formula  space group  system  theory  remark  result  measured
La₃Pd₂Cu₃  No. 189  -  r2SCAN  -  modulus of elasticity in shear 19 GPa; Young's modulus of elasticity 52 GPa  -
Ga(IO₃)₃  No. 173  -  r2SCAN for the defects, against the other code's G0W0 band edges  -  p-type doping limit above the G0W0 VBM 2.37 eV; n-type doping limit below the G0W0 CBM 1.62 eV  -
NiZn₃  No. 139  (112)-oriented surface  PET-MAD, on structures that it relaxed and DFT didn't  on (112), next to Ni and Zn  MLIP energy of adjacent coadsorbed H₂ fragments (MLIP-relaxed structures) -0.64 eV  -
BaYCuS₃  No. 63  -  r2SCAN  -  formation energy from the elements -2.00 eV atom⁻¹  -
NaLuO₂  No. 166  -  r2SCAN+rVV10  -  bulk elastic modulus 102 GPa  -
Chevrel phase InMo₆S₈  -  -  r2SCAN  -  net magnetic moment μ 0.00 μ_B/atom  -
LiPrW2O8  P-1  neutral W vacancy  r2SCAN  4f moments left out  vacancy-induced change in total magnetic moment 0.00 μ_B  -
Mg₃CdSe₄  No. 215  Cu_{Mg} defect  r2SCAN+rVV10, against HSE06's band edges  -  depth of the deepest energy level introduced by copper 1.40 eV; EC − ED 2.61 eV; EA − EV for Cu 1.40 eV  -
antifluorite Rb₂O  -  -  r2SCAN  -  volumetric mass density 4.04 g/cm^3; ΔE vs. competing phases -129 meV/atom; E_coh 2.50 eV atom⁻¹  density 4 g/cm³ (cubic, 298 K), cohesive energy 2.56 eV per atom (atomization enthalpy at 298 K, from measured heats, thermochemical cycle)
Au₂SnSe₃  No. 9  -  HSE06  -  calculated direct band gap 1.57 eV; bandgap calculated with spin–orbit coupling (SOC) 1.39 eV  -
SrCu₉Si₄  No. 140  -  r2SCAN  -  modulus of elasticity in shear 78 GPa; Young's modulus of elasticity 195 GPa  -
Ti8O9  C2/m  -  r2SCAN  -  net magnetic moment μ 0.00 μ_B/atom  -
Hg₅Se₄S  No. 160  -  r2SCAN  -  average volume per atom 28.8 Å³/atom  -
Cu₄AgZn₅  No. 123  Hᵢ defect  r2SCAN  in a cell of 40 atoms  binding energy Eb of one inserted H atom -0.79 eV; V(host + one H atom) − V(host) 5.8 Å3  -
Ba16MgMn7I48  P-1  -  r2SCAN+U+rVV10  -  average volume per atom 39.9 Å³/atom  -
Cd₂GeSiAs₄  No. 82  -  r2SCAN  -  average volume per atom 24.6 Å³/atom  -